1. TaNbS4 (#109): r²SCAN density of states within about 0.4 eV of the Fermi level 0.508 states/eV per atom
2. alpha-Ti (P63/mmc): SOGGA density of states within about 0.4 eV of the Fermi level 1.298 states/eV per atom
3. Rh2AgZn3 (#65), neutral Ag vacancy defect (Vac_Ag), 24-atom cell: vdW-DF3-opt1 density of states within about 0.4 eV of the Fermi level 0.281 states/eV per atom
4. In5As2Sb3 (#12): LDA density of states within about 0.4 eV of the Fermi level 0.500 states/eV per atom
5. Au3Ag2 (#83): r²SCAN+SOC density of states within about 0.4 eV of the Fermi level 0.249 states/eV per atom
6. Au7In6Sb2 (#164): r²SCAN density of states within about 0.4 eV of the Fermi level 0.363 states/eV per atom
7. Mg4CuGa (#15): PBEsol density of states within about 0.4 eV of the Fermi level 0.373 states/eV per atom
8. Y2Hf2N3 (#12): HISS density of states within about 0.4 eV of the Fermi level 0.270 states/eV per atom
9. La4NiPt5Mn2Si8 (#42): HSE06 density of states within about 0.4 eV of the Fermi level 0.343 states/eV per atom, spin polarisation near the Fermi level 1.51 %, largest spin moment on one atom 4.192 μB, energy of mixing from La2Ni3MnSi4 and La2Pt3MnSi4 in the P-4m2 structure -7.986 meV/atom
10. Mg2NbRh4In (#123): r²SCAN density of states within about 0.4 eV of the Fermi level 0.306 states/eV per atom
11. Ru9Zn7Sb8 (#225), Mg substitutional on Zn (Mg_Zn) (8-fold site), 1 in 7: HSE06 density of states within about 0.4 eV of the Fermi level 0.538 states/eV per atom
12. Fe3Co5Ni2 (Cm): r²SCAN density of states within about 0.4 eV of the Fermi level 0.840 states/eV per atom, spin polarisation near the Fermi level -69.84 %, largest spin moment on one atom 2.746 μB
13. Ge2Si7C3 (#8): PBEsol density of states within about 0.4 eV of the Fermi level 0.139 states/eV per atom
14. Ti6Rh7Al16 (#225), Cu substitutional on Rh (Cu_Rh) (site 1 of 2), 1 in 7: PBEsol density of states within about 0.4 eV of the Fermi level 0.445 states/eV per atom
15. Rb2OsF6 (P-3m1): PBEsol density of states within about 0.4 eV of the Fermi level 0.458 states/eV per atom, spin polarisation near the Fermi level -99.41 %, largest spin moment on one atom 1.143 μB
16. PtPdCu6 (#123), neutral Pd-on-Cu antisite (Pd_Cu) (next to 8 Cu, 2 Pd and 2 Pt), 32-atom cell: PBEsol density of states within about 0.4 eV of the Fermi level 0.467 states/eV per atom
17. Sc3Sb2Te (#12): PBEsol density of states within about 0.4 eV of the Fermi level 0.403 states/eV per atom
18. Hf3Zr2Ge3 (P63/mcm): MS-PBEl density of states within about 0.4 eV of the Fermi level 0.492 states/eV per atom
19. Ba3Ga2 (#127), neutral Ga vacancy defect (Vac_Ga), 40-atom cell: r²SCAN+SOC density of states within about 0.4 eV of the Fermi level 1.107 states/eV per atom
20. Ca2HfTaN4 (#10): BEEF-vdW density of states within about 0.4 eV of the Fermi level 0.206 states/eV per atom
21. Ag5Cu4 (#146), Au substitutional on Ag (Au_Ag) (site 1 of 3), 20% Au: HSE06 density of states within about 0.4 eV of the Fermi level 0.236 states/eV per atom
22. Ti3Al2 (#166): r²SCAN density of states within about 0.4 eV of the Fermi level 0.625 states/eV per atom, spin polarisation near the Fermi level -10.33 %, largest spin moment on one atom 0.847 μB
23. CaLa3Pt8 (R3m), neutral Pt vacancy (site 2 of 4), 48-atom cell: r²SCAN density of states within about 0.4 eV of the Fermi level 0.506 states/eV per atom
24. Sc2HfN3 (P-3m1), neutral C interstitial, 24-atom cell: WC density of states within about 0.4 eV of the Fermi level 0.195 states/eV per atom
25. La3BiO (#166): r²SCAN density of states within about 0.4 eV of the Fermi level 1.036 states/eV per atom
26. Ca2Al3Si4 (#4), neutral Si interstitial (Si_i), 36-atom cell: PBEsol density of states within about 0.4 eV of the Fermi level 0.388 states/eV per atom
27. Sr2CuO3 (Immm), Hf substituting for Cu, 1 in 5: PBEsol density of states within about 0.4 eV of the Fermi level 0.242 states/eV per atom
28. Ba3Ga5 (#194), neutral Ga vacancy defect (Vac_Ga) (4-fold site), 32-atom cell: PBEsol density of states within about 0.4 eV of the Fermi level 0.482 states/eV per atom
29. Ti6RuCu5 (#99), neutral Ti-on-Ru antisite (Ti_Ru), 48-atom cell: PBEsol density of states within about 0.4 eV of the Fermi level 0.754 states/eV per atom
30. AuAl (#129), neutral Au vacancy defect (Vac_Au), 32-atom cell: N12 density of states within about 0.4 eV of the Fermi level 0.271 states/eV per atom
31. CaLa2CBi (#123), B substitutional on C (B_C), 25% B: vdW-DF-cx density of states within about 0.4 eV of the Fermi level 0.559 states/eV per atom
32. B2 TiRu (Pm-3m), Rh substituting for Ti, 1 in 16: r²SCAN+SOC density of states within about 0.4 eV of the Fermi level 0.415 states/eV per atom